DFT results

| Compound | Space group | Case | Method | Energy of substitution [eV] |
|---|---|---|---|---|
| Al₃Ru₂ | #139 | Bi-on-Al substitution (next to 6 Al and 8 Ru), 1 out of 15 | DFT (PBEsol) | 2.64 |